DFT results

formula  case  theory  remark  intrinsic-atomic-orbital (IAO) charge of Si (ground state) [e]
SiO2 on Si(001), 1.5% biaxial tensile strain  Si atom (bonded to 3 Si at 2.36 to 2.49 Å; 2.1 Å from the defect's centre; 8.6 Å into the Si from the interface) at a Si vacancy (charge 0; 7.6 Å into the Si from the interface) in a stack  DFT-HSE06  one small model of the interface  0.00